crystal; space group; system; functional; remark; CBM effective mass [m_e]
In₂N₇Sc₅; I4/mmm; -1% biaxial strain in the (110) plane; PBE; doubtful: the gap is so narrow that the bands may be inverted; 0.25
ilmenite sodium antimonate; R3̄; -; LAK; -; 0.39
Mo₂SSe₇W₂; P3m1; -0.5% biaxial strain in the (0001) plane; PBE+D3(BJ); -; 0.54
AlGaIn₂S₆; Cm; +2% biaxial strain in the (010) plane; PBEsol; -; 0.49